Compound & Case & Functional & Remark & Result \\
\hline
Ga–As bond oxidation in Ga(OH)$_2$(H$_2$O)-AsH$_2$ (GaAs cluster model) by aqueous H$_2$O$_2$ & stepwise oxidation mechanism, 3 additional explicit waters, etchant concentration 1 mol/L & PBE0-D3(BJ)/SMD//B3LYP-D4 & this method missed its lab check; includes the metal's uptake of water; the metal may hold too few waters & Gibbs free energy of the reactant complex relative to the separated reactants at 25 °C -12.4 kJ/mol; Gibbs energy of the first transition state relative to the separated reactants (As-O forms, O-O breaks and 2 H transfers, 25 °C) 83.9 kJ/mol; Gibbs energy of the first intermediate relative to the separated reactants (with the bond whole and no new group other than water on the metal after the oxidant has split, 25 °C) -258.5 kJ/mol; ΔG‡ of TS2 (2 H transfers) measured from the separated reactants at 25 °C -259.4 kJ/mol; Gibbs energy of the second intermediate relative to the separated reactants (with the bond whole and no new group other than water on the metal after the oxidant has split, 25 °C) -276.4 kJ/mol; Gibbs energy of the third transition state relative to the separated reactants (Ga-O forms and Ga-As breaks, 25 °C) -249.9 kJ/mol \\
amorphous In-Ga-Zn-O (In:Ga:Zn = 1:4:1) & O atom (bonded to 1 In and 2 Ga; 2.44 Å from the defect) at interstitial H (charge +1; as a hydroxyl; nearest metals Ga at 2.5 Å, Zn at 2.5 Å, In at 3.0 Å, Ga at 3.4 Å and In at 3.4 Å) & HSE06 on r2SCAN geometries & such values missed their lab check; a learned potential made the glass & ¹⁷O quadrupolar coupling constant C_Q 5.32 MHz \\
dissociative electron capture by gaseous SiH$_2$Cl to give SiHCl + H⁻ & - & PBE0-D3(BJ)//ωB97X-D3(BJ) & not checked against measurements & thermochemical threshold at 0 K 2.00 eV \\
Hf$_{0.5}$Zr$_{0.5}$O$_2$:Sc (6.25 cat%) in the monoclinic P21/c phase with compensating V_O on 1.56% of sites & polar-phase (111) in-plane lattice, ε$_∥$ = 0%, this phase in its lowest-energy epitaxial orientation, single quasirandom Hf$_{15}$Zr$_{15}$Sc$_2$O$_{63}$ supercell & LDA & not checked against measurements; the monoclinic phase is strongly distorted & smallest pseudocubic lattice constant 5.028 Å; intermediate pseudo-cubic cell parameter 5.129 Å; long-axis lattice parameter of the pseudocubic cell 5.312 Å \\
free-standing wurtzite (P6_3mc) AlN(0001) slab with 4 cation layers & bare, faces named by its polarization as cut & HSE06 on r2SCAN+rVV10 geometries & not checked against measurements; the film left that phase as it relaxed, and what it became depends on the search; the k-mesh can miss a band edge & ionization energy at the positive polar face 6.19 eV; IE of the P⁻ face 6.20 eV; electron affinity E$_{vac}$ − E$_C$ on the side with positive bound polarization charge 1.10 eV; electron affinity (EA) on the face with negative polarisation charge 1.12 eV; calculated E$_g$ (counting any surface states) 5.08 eV \\
diamond cubic silicon & defect pair of a substitutional Sn dopant and the H interstitial, total magnetic moment 1 μB for q = 0 and 0 μB for q = -1 & HISS & one charge is never the lowest (negative U); such barriers missed their lab check, and real ones can be far lower & Marcus barrier for conduction-band electron capture by the 0 charge state 0.50 eV; Marcus barrier for hole capture in charge state -1 0.82 eV \\
Si dangling bond back-bonded to three O atoms near the interface of SiO$_2$ on Si$_{0.75}$Ge$_{0.25}$(001) strained to Si & 3.6 Å into the amorphous SiO2 from interface 2, total charge +1, reaction: Si-H + H on an anion → bare Si + H2 & HISS + transition-state theory with a kT/h prefactor & one path at one site in one model; the same calculation in HSE06 missed its lab check & log10 of the ZPE-corrected forward rate constant in s⁻¹ at 125 °C 4.0; log10 of the ZPE-corrected forward rate constant in s⁻¹ at 400 °C 7.9; log10 k$_r$ (s⁻¹, ZPE-corrected, T = 125 °C) 7.3; log10 k$_r$ (s⁻¹, ZPE-corrected, T = 400 °C) 9.8 \\
P21/c monoclinic phase of ZrO$_2$ with Lu dopants on 3.12% of cation sites and Ta co-dopants on 3.12% & fully relaxed, single Zr$_{30}$LuTaO$_{64}$ SQS & r2SCAN+rVV10 & - & Lu effective coordination number 6.8; mean interatomic distance from Lu to its bonded neighbors 2.223 Å; Zr effective coordination number 6.7; mean interatomic distance from Zr to its bonded neighbors 2.142 Å; Ta effective coordination number 6.6; mean interatomic distance from Ta to its bonded neighbors 2.046 Å \\